Simulation summary

Crystal & Space group & System & Theory & Remark & Result \\
\hline
the gas-phase ligand exchange Rh(CH2CHCH2)3 + Si2H6 → RhH(CH2CHCH2)2 + CH2CHCH2SiH2SiH3 & - & - & transition-state theory with Eckart tunneling on r2SCAN-D4//ωB97X-D3(BJ) & not checked against measurements; part of the path wasn't followed, so the barrier may be higher & log₁₀ of the rate coefficient in cm³ molecule⁻¹ s⁻¹ at 100 °C in the high-pressure limit -29.0; log₁₀ of the rate coefficient in cm³ molecule⁻¹ s⁻¹ at 200 °C in the high-pressure limit -26.0; log₁₀ of the rate coefficient in cm³ molecule⁻¹ s⁻¹ at 300 °C in the high-pressure limit -24.0; log₁₀ of the rate coefficient in cm³ molecule⁻¹ s⁻¹ at 400 °C in the high-pressure limit -22.6 \\
OH⁻ + ZrF$_{3}$ fragmentation channel in DEA to gaseous ZrF$_{3}$(OH) & - & - & r2SCAN-D4//ωB97X-D3(BJ) & not checked against measurements & E$_{th}$ (thermochemical, 0 K) 3.80 eV \\
wurtzite ZnO alloyed with Mg at 33.3% of the cation sites & - & fully relaxed, one Zn$_{32}$Mg$_{16}$O$_{48}$ SQS, uniform switching through the layered hexagonal (P6_3/mmc) structure & PBEsol & the same calculation in r2SCAN+rVV10 missed its lab check; real films switch at far lower fields & intrinsic E$_{c}$ from the steepest slope of the path (forward) 12.6 MV/cm; intrinsic coercive field from the maximum slope of the switching path, backward 12.5 MV/cm \\
gaseous nitric acid (HNO3) & - & O atom (bonded to H and N), molecule in vacuo & r2SCAN on r2SCAN+rVV10 geometries & - & ground-state Bader charge of O -0.74 e; Bader charge on core-ionised O, counting the hole's positive charge -0.60 e \\
the gas-phase ligand exchange MoCl4 + Si2H6 → MoHCl3 + SiH3SiH2Cl & - & - & transition-state theory with Eckart tunneling on ωB97M-V//ωB97X-D3(BJ) & not checked against measurements & log₁₀ of the rate coefficient in cm³ molecule⁻¹ s⁻¹ at 100 °C in the high-pressure limit -26.9; log₁₀ of the rate coefficient in cm³ molecule⁻¹ s⁻¹ at 200 °C in the high-pressure limit -24.2; log₁₀ of the rate coefficient in cm³ molecule⁻¹ s⁻¹ at 300 °C in the high-pressure limit -22.4; log₁₀ of the rate coefficient in cm³ molecule⁻¹ s⁻¹ at 400 °C in the high-pressure limit -21.1 \\
freestanding ZrO$_{2}$ membrane with (110) faces and 8 cation layers, derived from the polar oIII polymorph (Pca2_1) & - & polar axis along c, 3 H$_{2}$O adsorbed on each surface per 37 Å² cell & r2SCAN on r2SCAN+rVV10 geometries & the same calculation in r2SCAN+rVV10 missed its lab check & γ$_{surf}$ (mean of both faces, relative to the crystal and free H2O at 0 K) -0.4 J/m^2; total-energy change on adsorption per H$_{2}$O added to the pristine slab (negative if stabilizing) -1.562 eV \\
diffusion of the interstitial H along the Σ13 (510)[001] symmetric tilt grain boundary in diamond-cubic Si & - & defect charge state 0 & DD-PBE0 & not checked against measurements & E(segregated defect) − E(same defect in bulk Si) -0.71 eV \\
ZrNiH & Cmcm, no. 63 & geometry optimized at the r²SCAN level, axis convention a < c < b & r2SCAN+SOC & - & mean Fermi velocity v$_{F}$ 4.59 ×10⁵ m/s \\
IrAl & Pm$\bar{3}$m, no. 221 & substrate-free layer, 1.82 nm thick, parallel to the (111) plane, 21-atomic-layer slab with two Al-terminated surfaces & PBEsol on rescaled r2SCAN geometries & not checked against measurements & per-atom excess energy E$_{exc}$ vs. bulk (0 K, extra atoms vs. Al metal) 0.135 eV per atom; excess energy per unit nominal surface area at 0 K with metallic aluminum as the reference for surplus atoms 1.46 J/m^2 \\
amorphous Al2O3 with 7.2 OH per nm² & - & reaction MoOF4 → MoOF3* + F* at a full inhibitor layer of acetic acid (bound by AcOH + OH* → C2H3O2* + H2O; 5.4 per nm²), less one molecule per cell,, 1.11 nm² cell & HSE06-D3(BJ)//r2SCAN+rVV10 & not checked against measurements; one patch of a glass that a learned potential made; the reference layer relaxed to a lower form; the slab has a lower form & transition-state energy referenced to the reactants at infinite separation 0.29 eV; reaction barrier from the adsorbed state 1.33 eV; transition-state energy difference between the inhibited and uninhibited surfaces (inhibited − uninhibited, each at its best site) 0.91 eV; energy change of reaction from isolated reactants to adsorbed products -0.25 eV \\
second saddle point on the path by which F⁻ cleaves the Ge–Sn bond of the GeSn model compound GeF$_{3}$-SnH$_{3}$ in water & - & 3 further explicit waters, etchant at 1 mol/L, associative path; at this point: Ge-O forms & B3LYP-D4/C-PCM & - & Ge–Sn(leaving group) distance 2.626 angstrom; modulus of the imaginary frequency ω$_{i}$ 50 cm⁻¹; r(Ge–O, forming) 2.722 angstrom; entering group–reaction centre–leaving group angle 80 deg \\
amorphous SiO2 with 4.1 OH per nm² & - & bis(cyclopentadienyl)ruthenium adsorbed on a full inhibitor layer of (dimethylamino)trimethylsilane (bound by SiMe3(NMe2) + H* → SiC3H9* + C2H7N; 2.8 per nm²), 1.45 nm² cell, gas at 10 Pa & transition-state theory on HSE06-D3(BJ)//r2SCAN+rVV10 & not checked against measurements; one patch of a glass that a learned potential made; the slab has a lower form; with estimated vibrations & log₁₀ of the equilibrium fractional surface coverage of the undissociated molecule at 250 °C, reactions excluded -7.8 \\